DFT results

We ran EAM (force field) on Fe3Co2Ni (Cmmm) and found that its volume is 11.4 Å³ per atom.
When Cd2SeTe (P-4m2) (biaxial ε_∥ = +2%, (001) plane) is calculated with PET-MAD-S 1.6 (machine-learned potential), the volume is 32.3 Å³ per atom.